Calculated properties

Compound & Space group & System & Theory & Remark & Calculated bandgap [eV] & observed \\
\hline
ZrS$_2$ & P-3m1, #164 & - & GW (G0W0 from PBE) & doubtful: the step to a band edge, which was taken from another method's bands, may not hold here & 1.51 & band gap = 1.68 eV (1T) \\
ordered AlSe$_{0.5}$S$_{0.5}$ & - & two-dimensional (2D) nanosheet, bilayer, parallel stacking, Se over S & hybrid DFT (HSE06) & - & 2.55 & - \\